Calculated properties

CdCu2GeSe2Te2 (space group #5) by r2SCAN+rVV10 => number of electrons in occupied 3d states per Cu atom 9.8, centre of gravity of the occupied Cu 3d states with respect to the top of the valence band -2.25 eV, number of electrons in occupied 4d states per Cd atom 10, centre of gravity of the occupied Cd 4d states with respect to the top of the valence band -9.11 eV, number of electrons in occupied 4s states per Ge atom 1.4, centre of gravity of the occupied Ge 4s states with respect to the top of the valence band -9.85 eV